{"compound": "GeSi3O8", "space_group": "P321, trigonal", "system": "ordered, space group P321, 50% unlike pairs", "method": "r²SCAN", "volume [Å³/atom]": 16}